Computed values

crystal & space group & functional & remark & result \\
\hline
TcRb2Cl6 & Fm-3m & hybrid DFT (HSE06) & - & calculated min. direct gap 3.30 eV \\
PuCeRb2Se4 & P2/m & hybrid DFT (HSE06) & - & calculated min. direct gap 2.26 eV \\
CeSI & Pbca & r²SCAN+rVV10 & - & calculated min. direct gap 0.86 eV; calculated band gap with SOC 0.80 eV \\
Rb3La3PuO8 & R-3m & hybrid DFT (HSE06) & - & calculated min. direct gap 3.35 eV \\
UTm3Tl3S8 & R-3m & hybrid DFT (HSE06) & 4f levels left out & calculated min. direct gap 2.08 eV \\
Sr2RbCs2Br7 & I4/mmm & hybrid DFT (HSE06) & - & calculated min. direct gap 5.46 eV; calculated band gap with SOC 5.20 eV \\
Np2LaRb3O9 & P-3m1 & hybrid DFT (HSE06) & - & calculated min. direct gap 3.66 eV \\
RbNaAg2Se2 & P-3m1 & hybrid DFT (HSE06) & - & calculated min. direct gap 1.02 eV; calculated band gap with SOC 0.99 eV \\